the reaction Cl2* → 2 Cl* on Si-terminated NiSi2(111); harmonic transition-state theory on rev-vdW-DF2 (remark: this method missed its lab check on barriers; no saddle, as the path falls straight to the products; a reactant or product has no intact minimum); log10 of the backward rate constant in s⁻¹ (300 °C, per site at unit coverages): -21.9